The reaction Si-H + HBr → Si-Br + H2 of one molecule with one Si-H bond in hydrogenated a-Si containing 10 atomic percent hydrogen (represented by H$_{12}$Si$_{108}$) (at one 1.5 Å bond picked as typical, with the attacked Si bonded to 2 H and 2 Si, and the leaving H to 1 Si) was studied in r²SCAN+rVV10 (remark: this method missed its lab check on reaction energies; a learned potential made the glass; some cells of the glass have a lower form; the molecule splits at another bond first), where its reaction free energy ΔG (T = 25 °C, p = 1 bar for each gas, byproduct desorbed into the gas) equals -0.20 eV, its reaction free energy ΔG (T = 400 °C, p = 1 bar for each gas, byproduct desorbed into the gas) equals -0.10 eV and its reaction free energy ΔG (T = 900 °C, p = 1 bar for each gas, byproduct desorbed into the gas) equals 0.00 eV. Within r²SCAN+rVV10, the reaction Si-O + H2 → Si-H + H-O of one molecule with one Si-O bond in ZrSiO$_4$ glass (at one 1.67 Å bond picked as typical, with the attacked Si bonded to 4 O, and the leaving O to 1 Si and 2 Zr at angles of 126° and 129° to the bond) (remark: this method missed its lab check on reaction energies; a learned potential made the glass; the search is unsure in glasses with a metal) is found to have a Gibbs energy of reaction Δ$_r$G (25 °C, all partial pressures 1 bar) of 2.56 eV, a Gibbs energy of reaction Δ$_r$G (400 °C, all partial pressures 1 bar) of 3.06 eV and a Gibbs energy of reaction Δ$_r$G (900 °C, all partial pressures 1 bar) of 3.74 eV. Within r²SCAN+rVV10, the reaction Nb-O + H2 → Nb-H + H-O of one molecule with one Nb-O bond in Nb$_2$O$_5$ glass (at one 1.89 Å bond picked as typical, with the attacked Nb bonded to 7 O, and the leaving O to 2 Nb at an angle of 139° to the bond) (remark: this method missed its lab check on reaction energies; a learned potential made the glass; other bonds change too; the search is unsure in glasses with a metal; reducing the cations instead may be far more favourable; the attacked bond doesn't fully break) is found to have a Gibbs energy of reaction Δ$_r$G (25 °C, all partial pressures 1 bar) of 1.81 eV, a Gibbs energy of reaction Δ$_r$G (400 °C, all partial pressures 1 bar) of 2.32 eV and a Gibbs energy of reaction Δ$_r$G (900 °C, all partial pressures 1 bar) of 3.01 eV. Within r²SCAN+rVV10, the reaction Na-O + NH3 → Na-NH2 + H-O of one molecule with one Na-O bond in amorphous Na2Si2O5 (at one 2.33 Å bond picked as typical, with the attacked Na bonded to 5 O, and the leaving O to 1 Si and 3 Na at angles of 94°, 101° and 113° to the bond) (remark: this method missed its lab check on reaction energies; a learned potential made the glass; other bonds change too; the search is unsure in glasses with a metal; the attacked bond doesn't fully break) is found to have a Gibbs energy of reaction Δ$_r$G (25 °C, all partial pressures 1 bar) of 2.17 eV, a Gibbs energy of reaction Δ$_r$G (400 °C, all partial pressures 1 bar) of 2.78 eV and a Gibbs energy of reaction Δ$_r$G (900 °C, all partial pressures 1 bar) of 3.55 eV. Within r²SCAN+rVV10, the reaction Te-O + NH3 → Te-NH2 + H-O of one molecule with one Te-O bond in TeO$_2$ glass (at one 1.99 Å bond picked as typical, with the attacked Te bonded to 4 O, and the leaving O to 2 Te at an angle of 123° to the bond) (remark: this method missed its lab check on reaction energies; a learned potential made the glass; other bonds change too; the attacked bond doesn't fully break) is found to have a Gibbs energy of reaction Δ$_r$G (25 °C, all partial pressures 1 bar) of 1.27 eV, a Gibbs energy of reaction Δ$_r$G (400 °C, all partial pressures 1 bar) of 1.93 eV and a Gibbs energy of reaction Δ$_r$G (900 °C, all partial pressures 1 bar) of 2.78 eV. Within r²SCAN+rVV10, the reaction Ge-S + H2 → Ge-H + H-S of one molecule with one Ge-S bond in GeS$_2$ glass (at one 2.33 Å bond picked for a low transition state, with the attacked Ge bonded to 4 S, and the leaving S to 3 Ge at angles of 76° and 81° to the bond) (remark: this method missed its lab check on reaction energies; a learned potential made the glass) is found to have a Gibbs energy of reaction Δ$_r$G (25 °C, all partial pressures 1 bar) of 0.12 eV, a Gibbs energy of reaction Δ$_r$G (400 °C, all partial pressures 1 bar) of 0.58 eV and a Gibbs energy of reaction Δ$_r$G (900 °C, all partial pressures 1 bar) of 1.19 eV. Within r²SCAN+rVV10, the reaction Si-Si + CH3OH → Si-OCH3 + H-Si of one molecule with one Si-Si bond in hydrogenated amorphous silicon carbide (a-SiC:H, 42 at.% H, Si$_{40}$C$_{44}$H$_{60}$ cell) (at one 2.47 Å bond picked as typical, with the attacked Si bonded to 3 C and 1 Si, and the leaving Si to 3 C and 1 Si at angles of 94°, 119° and 126° to the bond) (remark: this method missed its lab check on reaction energies; the glass is a bond-switching model) is found to have a Gibbs energy of reaction Δ$_r$G (25 °C, all partial pressures 1 bar) of 1.37 eV, a Gibbs energy of reaction Δ$_r$G (400 °C, all partial pressures 1 bar) of 2.16 eV and a Gibbs energy of reaction Δ$_r$G (900 °C, all partial pressures 1 bar) of 3.17 eV. Within r²SCAN+rVV10, the reaction Al-O + HF → Al-F + H-O of one molecule with one Al-O bond in MgAl$_2$O$_4$ glass (at one 1.77 Å bond picked as typical, with the attacked Al bonded to 4 O, and the leaving O to 1 Al and 3 Mg at angles of 104°, 115° and 128° to the bond) (remark: this method missed its lab check on reaction energies; a learned potential made the glass; other bonds change too; the search is unsure in glasses with a metal; the molecule falls apart with no barrier; the attacked bond doesn't fully break) is found to have a Gibbs energy of reaction Δ$_r$G (25 °C, all partial pressures 1 bar) of 0.05 eV, a Gibbs energy of reaction Δ$_r$G (400 °C, all partial pressures 1 bar) of 0.64 eV and a Gibbs energy of reaction Δ$_r$G (900 °C, all partial pressures 1 bar) of 1.40 eV. Within r²SCAN+rVV10, the reaction Y-O + HBr → Y-Br + H-O of one molecule with one Y-O bond in amorphous Y2O3 (at one 2.21 Å bond picked as typical, with the attacked Y bonded to 6 O, and the leaving O to 4 Y at angles of 100°, 104° and 123° to the bond) (remark: this method missed its lab check on reaction energies; a learned potential made the glass; other bonds change too; the search is unsure in glasses with a metal; the molecule falls apart with no barrier; the attacked bond doesn't fully break) is found to have a Gibbs energy of reaction Δ$_r$G (25 °C, all partial pressures 1 bar) of 0.35 eV, a Gibbs energy of reaction Δ$_r$G (400 °C, all partial pressures 1 bar) of 0.97 eV and a Gibbs energy of reaction Δ$_r$G (900 °C, all partial pressures 1 bar) of 1.77 eV. The reaction Si-O + NH3 → Si-NH2 + H-O of one molecule with one Si-O bond in TiSi$_2$O$_6$ glass (at one 1.66 Å bond picked for a low transition state, with the attacked Si bonded to 4 O, and the leaving O to 1 Si and 1 Ti at an angle of 142° to the bond) was studied in r²SCAN+rVV10 (remark: this method missed its lab check on reaction energies; a learned potential made the glass; other bonds change too; the search is unsure in glasses with a metal; counted from a lower form of the glass), where its Gibbs energy of reaction Δ$_r$G (25 °C, all partial pressures 1 bar) equals 0.28 eV, its Gibbs energy of reaction Δ$_r$G (400 °C, all partial pressures 1 bar) equals 0.91 eV and its Gibbs energy of reaction Δ$_r$G (900 °C, all partial pressures 1 bar) equals 1.69 eV. The reaction W-O + NH3 → W-NH2 + H-O of one molecule with one W-O bond in WO$_3$ glass (at one 1.83 Å bond picked for a low product, with the attacked W bonded to 6 O, and the leaving O to 2 W at an angle of 112° to the bond) was studied in r²SCAN+rVV10 (remark: this method missed its lab check on reaction energies; a learned potential made the glass; other bonds change too; its cells are open ones, with large voids; the search is unsure in glasses with a metal; the attacked bond doesn't fully break), where its Gibbs energy of reaction Δ$_r$G (25 °C, all partial pressures 1 bar) equals -0.16 eV, its Gibbs energy of reaction Δ$_r$G (400 °C, all partial pressures 1 bar) equals 0.45 eV and its Gibbs energy of reaction Δ$_r$G (900 °C, all partial pressures 1 bar) equals 1.20 eV. Within r²SCAN+rVV10, the reaction La-O + CH3OH → La-OCH3 + H-O of one molecule with one La-O bond in amorphous La2O3 (at one 2.37 Å bond picked for a low transition state, with the attacked La bonded to 5 O, and the leaving O to 4 La at angles of 103°, 112° and 139° to the bond) (remark: this method missed its lab check on reaction energies; a learned potential made the glass; other bonds change too; the search is unsure in glasses with a metal; the molecule falls apart with no barrier; the attacked bond doesn't fully break) is found to have a Gibbs energy of reaction Δ$_r$G (25 °C, all partial pressures 1 bar) of -0.24 eV, a Gibbs energy of reaction Δ$_r$G (400 °C, all partial pressures 1 bar) of 0.47 eV and a Gibbs energy of reaction Δ$_r$G (900 °C, all partial pressures 1 bar) of 1.37 eV. The reaction Ti-O + H2S → Ti-SH + H-O of one molecule with one Ti-O bond in TiO$_2$ glass (at one 1.94 Å bond picked as typical, with the attacked Ti bonded to 6 O, and the leaving O to 3 Ti at angles of 113° and 134° to the bond) was studied in r²SCAN+rVV10 (remark: this method missed its lab check on reaction energies; a learned potential made the glass; other bonds change too; the search is unsure in glasses with a metal; the molecule splits at another bond first), where its Gibbs energy of reaction Δ$_r$G (25 °C, all partial pressures 1 bar) equals 2.31 eV, its Gibbs energy of reaction Δ$_r$G (400 °C, all partial pressures 1 bar) equals 2.99 eV and its Gibbs energy of reaction Δ$_r$G (900 °C, all partial pressures 1 bar) equals 3.86 eV. Within r²SCAN+rVV10, the reaction Si-N + HCl → Si-Cl + H-N of one molecule with one Si-N bond in amorphous Si4O5N2 (at one 1.75 Å bond picked for a low transition state, with the attacked Si bonded to 2 O and 2 N, and the leaving N to 3 Si at angles of 115° and 129° to the bond) (remark: this method missed its lab check on reaction energies; a learned potential made the glass; the attacked bond doesn't fully break) is found to have a Gibbs energy of reaction Δ$_r$G (25 °C, all partial pressures 1 bar) of 0.37 eV, a Gibbs energy of reaction Δ$_r$G (400 °C, all partial pressures 1 bar) of 0.96 eV and a Gibbs energy of reaction Δ$_r$G (900 °C, all partial pressures 1 bar) of 1.74 eV. The reaction La-O + H2 → La-H + H-O of one molecule with one La-O bond in La$_2$Si$_2$O$_7$ glass (at one 2.64 Å bond picked as typical, with the attacked La bonded to 8 O, and the leaving O to 1 Si and 3 La at angles of 94°, 98° and 113° to the bond) was studied in r²SCAN+rVV10 (remark: this method missed its lab check on reaction energies; a learned potential made the glass; other bonds change too; the search is unsure in glasses with a metal; the attacked bond doesn't fully break), where its Gibbs energy of reaction Δ$_r$G (25 °C, all partial pressures 1 bar) equals 1.89 eV, its Gibbs energy of reaction Δ$_r$G (400 °C, all partial pressures 1 bar) equals 2.40 eV and its Gibbs energy of reaction Δ$_r$G (900 °C, all partial pressures 1 bar) equals 3.06 eV. Within r²SCAN+rVV10, the reaction Ta-N + HBr → Ta-Br + H-N of one molecule with one Ta-N bond in Ta$_3$N$_5$ glass (at one 1.9 Å bond picked for a low transition state, with the attacked Ta bonded to 6 N, and the leaving N to 2 Ta at an angle of 145° to the bond) (remark: this method missed its lab check on reaction energies; a learned potential made the glass; other bonds change too; the search is unsure in glasses with a metal; the molecule splits at another bond first; the attacked bond doesn't fully break) is found to have a Gibbs energy of reaction Δ$_r$G (25 °C, all partial pressures 1 bar) of 0.61 eV, a Gibbs energy of reaction Δ$_r$G (400 °C, all partial pressures 1 bar) of 1.25 eV and a Gibbs energy of reaction Δ$_r$G (900 °C, all partial pressures 1 bar) of 2.07 eV. Within r²SCAN+rVV10, the reaction Al-O + HBr → Al-Br + H-O of one molecule with one Al-O bond in Al$_3$O$_3$N glass (at one 1.93 Å bond picked for a low product, with the attacked Al bonded to 5 O, and the leaving O to 3 Al at angles of 113° and 124° to the bond) (remark: this method missed its lab check on reaction energies; a learned potential made the glass; other bonds change too; the search is unsure in glasses with a metal; the molecule falls apart with no barrier) is found to have a Gibbs energy of reaction Δ$_r$G (25 °C, all partial pressures 1 bar) of 1.44 eV, a Gibbs energy of reaction Δ$_r$G (400 °C, all partial pressures 1 bar) of 2.07 eV and a Gibbs energy of reaction Δ$_r$G (900 °C, all partial pressures 1 bar) of 2.88 eV. The reaction Si-Si + NH3 → Si-NH2 + H-Si of one molecule with one Si-Si bond in amorphous hydrogenated silicon-rich nitride (SiN:H) with 13 atomic percent hydrogen (simulation cell Si$_{52}$N$_{56}$H$_{16}$) (at one 2.43 Å bond picked for a low transition state, with the attacked Si bonded to 3 N and 1 Si, and the leaving Si to 1 H, 2 N and 1 Si at angles of 106°, 110° and 117° to the bond) was studied in r²SCAN+rVV10 (remark: this method missed its lab check on reaction energies; the glass is a bond-switching model; other bonds change too), where its Gibbs energy of reaction Δ$_r$G (25 °C, all partial pressures 1 bar) equals 0.18 eV, its Gibbs energy of reaction Δ$_r$G (400 °C, all partial pressures 1 bar) equals 0.88 eV and its Gibbs energy of reaction Δ$_r$G (900 °C, all partial pressures 1 bar) equals 1.77 eV.